First-principles data

With HSE06+D3(BJ), we obtain for TaSn4S6Se4 (P3m1) a volume of 22.1 Å³ per atom.
With TASK, we obtain for CrPt2Cd (P4/mmm) (+2.4% strain applied along the [110] axis) a density of states within about 0.4 eV of the Fermi level of 0.675 states/eV per atom and a largest spin moment on one atom of 3.590 μB.